Calculated properties

monoclinic HfSi2Ge3N8 (C2/m) / SevenNet-l3i5 (machine-learned potential) / transverse speed of sound in a polycrystal 4.538 km/s / elastic Debye temperature 690.6 K
ScWN3 (Pmc21) / PBEsol / transverse speed of sound in a polycrystal 3.029 km/s / elastic Debye temperature 445.9 K
triclinic Mg2Au4Se5S3 (P1) / PBEsol / transverse speed of sound in a polycrystal 1.796 km/s / elastic Debye temperature 218.7 K
monoclinic CsRbMg3SiAs4 (P2) / PET-OMat-S (machine-learned potential) / transverse speed of sound in a polycrystal 2.002 km/s / elastic Debye temperature 215.3 K